DFT results

Q: What does r2SCAN+SOC give for n-type carriers in Ba$_3$Si$_6$O$_{12}$N$_2$ (P$\bar{3}$, no. 147)?
A: The Seebeck coefficient at 300 K and a carrier concentration of 1e+18 cm⁻³ is -408 μV K⁻¹, the Seebeck coefficient at 300 K and a carrier concentration of 1e+19 cm⁻³ is -217 μV K⁻¹ and the Seebeck coefficient at 300 K and a carrier concentration of 1e+20 cm⁻³ is -71 μV K⁻¹.

Task: estimate the HSE06+SOC result for electrons in CsLiF2 (C2/c).
Answer: Seebeck coefficient at 300 K and a carrier concentration of 1e+18 cm⁻³ -403 μV K⁻¹, Seebeck coefficient at 300 K and a carrier concentration of 1e+19 cm⁻³ -212 μV K⁻¹ and Seebeck coefficient at 300 K and a carrier concentration of 1e+20 cm⁻³ -67 μV K⁻¹

Q: What does HSE06+SOC give for n-type carriers in CuIn$_3$P$_2$Te$_2$ (P$\bar{4}$m2, no. 115)?
A: The Seebeck coefficient at 300 K and a carrier concentration of 1e+18 cm⁻³ is -180 μV K⁻¹, the Seebeck coefficient at 300 K and a carrier concentration of 1e+19 cm⁻³ is -58 μV K⁻¹ and the Seebeck coefficient at 300 K and a carrier concentration of 1e+20 cm⁻³ is -42 μV K⁻¹.

Task: estimate the r2SCAN+SOC result for holes in hexagonal tungsten monocarbide (remark: The undoped crystal's own electrons and holes change the coefficient by 10 μV/K or more up to 10²¹ per cm³ at 300 K, up to 10²¹ at 600 K and up to 10²¹ at 900 K, and the second set's often at heavier doping and lower temperature too. Those values hang on the overlap, and on giving electrons and holes the same relaxation time. r2SCAN can close a real gap. HSE06 gives these bands no gap).
Answer: Seebeck coefficient at 300 K and a carrier concentration of 1e+18 cm⁻³ 12 μV K⁻¹, Seebeck coefficient at 300 K and a carrier concentration of 1e+19 cm⁻³ 12 μV K⁻¹, Seebeck coefficient at 300 K and a carrier concentration of 1e+20 cm⁻³ 12 μV K⁻¹ and Seebeck coefficient at 300 K and a carrier concentration of 1e+21 cm⁻³ 13 μV K⁻¹

Q: What does HSE06+SOC give for n-type carriers in LaBi$_5$O$_9$ (Cm, no. 8)?
A: The Seebeck coefficient at 300 K and a carrier concentration of 1e+18 cm⁻³ is -554 μV K⁻¹, the Seebeck coefficient at 300 K and a carrier concentration of 1e+19 cm⁻³ is -358 μV K⁻¹, the Seebeck coefficient at 300 K and a carrier concentration of 1e+20 cm⁻³ is -170 μV K⁻¹ and the Seebeck coefficient at 300 K and a carrier concentration of 1e+21 cm⁻³ is -39 μV K⁻¹.

Task: estimate the r2SCAN+SOC result for n-type carriers in Ca$_2$Bi$_2$O$_5$ (P2$_1$/c, no. 14).
Answer: Seebeck coefficient at 300 K and a carrier concentration of 1e+18 cm⁻³ -588 μV K⁻¹, Seebeck coefficient at 300 K and a carrier concentration of 1e+19 cm⁻³ -390 μV K⁻¹, Seebeck coefficient at 300 K and a carrier concentration of 1e+20 cm⁻³ -197 μV K⁻¹ and Seebeck coefficient at 300 K and a carrier concentration of 1e+21 cm⁻³ -38 μV K⁻¹

Q: What does HSE06+SOC give for n-type carriers in Ca$_2$OTe (P4/nmm, no. 129)?
A: The Seebeck coefficient at 300 K and a carrier concentration of 1e+18 cm⁻³ is -383 μV K⁻¹, the Seebeck coefficient at 300 K and a carrier concentration of 1e+19 cm⁻³ is -195 μV K⁻¹ and the Seebeck coefficient at 300 K and a carrier concentration of 1e+20 cm⁻³ is -61 μV K⁻¹.

Task: estimate the r2SCAN+SOC result for n-type carriers in ScNbO$_4$ (scandium orthoniobate) (C2/m, no. 12).
Answer: Seebeck coefficient at 300 K and a carrier concentration of 1e+18 cm⁻³ -515 μV K⁻¹, Seebeck coefficient at 300 K and a carrier concentration of 1e+19 cm⁻³ -319 μV K⁻¹, Seebeck coefficient at 300 K and a carrier concentration of 1e+20 cm⁻³ -140 μV K⁻¹ and Seebeck coefficient at 300 K and a carrier concentration of 1e+21 cm⁻³ -42 μV K⁻¹

Task: estimate the r2SCAN+SOC result for holes in ScWN$_3$ (R3c, no. 161).
Answer: Seebeck coefficient at 300 K and a carrier concentration of 1e+18 cm⁻³ 783 μV K⁻¹, Seebeck coefficient at 300 K and a carrier concentration of 1e+19 cm⁻³ 585 μV K⁻¹, Seebeck coefficient at 300 K and a carrier concentration of 1e+20 cm⁻³ 387 μV K⁻¹ and Seebeck coefficient at 300 K and a carrier concentration of 1e+21 cm⁻³ 198 μV K⁻¹

Task: estimate the r2SCAN+SOC result for holes in Ca$_3$In$_2$As$_4$ (Pnnm, no. 58) (remark: The undoped crystal's own electrons and holes change the coefficient by 10 μV/K or more up to 10¹⁸ per cm³ at 900 K, and the second set's often at heavier doping and lower temperature too. Those values hang on the gap, and on giving electrons and holes the same relaxation time. r2SCAN usually makes a gap too narrow. HSE06 gives these bands a gap of 0.82 eV).
Answer: Seebeck coefficient at 300 K and a carrier concentration of 1e+18 cm⁻³ 337 μV K⁻¹, Seebeck coefficient at 300 K and a carrier concentration of 1e+19 cm⁻³ 163 μV K⁻¹, Seebeck coefficient at 300 K and a carrier concentration of 1e+20 cm⁻³ 65 μV K⁻¹ and Seebeck coefficient at 300 K and a carrier concentration of 1e+21 cm⁻³ 33 μV K⁻¹

Task: estimate the HSE06+SOC result for n-type carriers in Cu(NH$_3$)$_2$Br (C2/c, no. 15).
Answer: Seebeck coefficient at 300 K and a carrier concentration of 1e+18 cm⁻³ -404 μV K⁻¹, Seebeck coefficient at 300 K and a carrier concentration of 1e+19 cm⁻³ -214 μV K⁻¹ and Seebeck coefficient at 300 K and a carrier concentration of 1e+20 cm⁻³ -68 μV K⁻¹

Task: estimate the HSE06+SOC result for n-type carriers in Sc$_2$GaF$_9$ (P$\bar{3}$m1, no. 164) (remark: The electrons are so heavy that they may hop rather than move in bands, which the calculation assumes).
Answer: Seebeck coefficient at 300 K and a carrier concentration of 1e+18 cm⁻³ -846 μV K⁻¹, Seebeck coefficient at 300 K and a carrier concentration of 1e+19 cm⁻³ -648 μV K⁻¹, Seebeck coefficient at 300 K and a carrier concentration of 1e+20 cm⁻³ -450 μV K⁻¹ and Seebeck coefficient at 300 K and a carrier concentration of 1e+21 cm⁻³ -254 μV K⁻¹

Q: What does r2SCAN+SOC give for holes in Sr3Te2S (P-3m1)?
A: The Seebeck coefficient at 300 K and a carrier concentration of 1e+18 cm⁻³ is 405 μV K⁻¹, the Seebeck coefficient at 300 K and a carrier concentration of 1e+19 cm⁻³ is 216 μV K⁻¹, the Seebeck coefficient at 300 K and a carrier concentration of 1e+20 cm⁻³ is 80 μV K⁻¹ and the Seebeck coefficient at 300 K and a carrier concentration of 1e+21 cm⁻³ is 28 μV K⁻¹.

Task: estimate the r2SCAN+SOC result for holes in AgIn$_2$PSe$_2$ (I$\bar{4}$m2, no. 119) (remark: The undoped crystal's own electrons and holes change the coefficient by 10 μV/K or more up to 10¹⁹ per cm³ at 600 K and up to 10¹⁹ at 900 K, and the second set's often at heavier doping and lower temperature too. Those values, of which some even have their sign reversed, hang on the gap, and on giving electrons and holes the same relaxation time. r2SCAN usually makes a gap too narrow. HSE06 gives these bands a gap of 0.81 eV).
Answer: Seebeck coefficient at 300 K and a carrier concentration of 1e+18 cm⁻³ 519 μV K⁻¹, Seebeck coefficient at 300 K and a carrier concentration of 1e+19 cm⁻³ 330 μV K⁻¹, Seebeck coefficient at 300 K and a carrier concentration of 1e+20 cm⁻³ 166 μV K⁻¹ and Seebeck coefficient at 300 K and a carrier concentration of 1e+21 cm⁻³ 71 μV K⁻¹

Task: estimate the r2SCAN+SOC result for holes in InP5 (Pmc21) (remark: The undoped crystal's own electrons and holes change the coefficient by 10 μV/K or more up to 10¹⁸ per cm³ at 600 K and up to 10¹⁹ at 900 K, and the second set's often at heavier doping and lower temperature too. Those values hang on the gap, and on giving electrons and holes the same relaxation time. r2SCAN usually makes a gap too narrow. HSE06 gives these bands a gap of 0.90 eV).
Answer: Seebeck coefficient at 300 K and a carrier concentration of 1e+18 cm⁻³ 537 μV K⁻¹, Seebeck coefficient at 300 K and a carrier concentration of 1e+19 cm⁻³ 340 μV K⁻¹, Seebeck coefficient at 300 K and a carrier concentration of 1e+20 cm⁻³ 151 μV K⁻¹ and Seebeck coefficient at 300 K and a carrier concentration of 1e+21 cm⁻³ 65 μV K⁻¹

Q: What does r2SCAN+SOC give for electrons in Sr3Be2O5 (P21/c)?
A: The Seebeck coefficient at 300 K and a carrier concentration of 1e+18 cm⁻³ is -393 μV K⁻¹, the Seebeck coefficient at 300 K and a carrier concentration of 1e+19 cm⁻³ is -203 μV K⁻¹ and the Seebeck coefficient at 300 K and a carrier concentration of 1e+20 cm⁻³ is -63 μV K⁻¹.